Q: What does r2SCAN with HSE06 band edges give for Y on Ba's site in BaTaF7 (Pa-3) (site 4b at 0.5 0.5 0.5) (remark: further charges may be stable)?
A: The emission width at 300 K (hole capture at charge 0) is 0.72 eV.

Task: estimate the r2SCAN with HSE06 band edges result for Ge on Mg's site in orthorhombic MgGeN2 (Pna21) (remark: further charges may be stable).
Answer: emission width at 300 K (hole capture at charge 0) 0.63 eV

Task: estimate the r2SCAN with HSE06 band edges result for O on F's site in TmMoO4F (C2/m) (remark: further charges may be stable).
Answer: emission width at 300 K (hole capture at charge -1) 0.71 eV

Task: estimate the r2SCAN+rVV10 with HSE06 band edges result for C_{O} in O1-nickel dioxide (P-3m1, No. 164) (remark: further charges may be stable).
Answer: emission width at 300 K (hole capture at charge -1) 0.29 eV